DFT results

We ran rVV10 on Sn3Te4 (P21/c) and found that its bulk modulus B_0 is 31 GPa.

We ran EAM (force field) on CoPdNi (Imm2) and found that its bulk modulus B_0 is 163 GPa.

When MnCo3 (P-6m2) is calculated with PBEsol (remark: doubtful), the bulk modulus B_0 is 240 GPa.

We ran PET-OMat-S (machine-learned potential) on Cs2WF5 (P4/mmm) and found that its bulk modulus B_0 is 19 GPa.

We ran PBEsol on Y2Mn3RuSi4 (P-4m2) and found that its bulk modulus B_0 is 150 GPa.

When SrRhGaO6 (P312) is calculated with PET-OMat-S (machine-learned potential), the bulk modulus B_0 is 82 GPa.

We ran MACE-MPA-0 (machine-learned potential) on LaCeCu2Sn2 (P-6m2) and found that its bulk modulus B_0 is 58 GPa.

When MoCo2Pt (I4/mmm) is calculated with EAM (force field) (remark: doubtful), the bulk modulus B_0 is 181 GPa.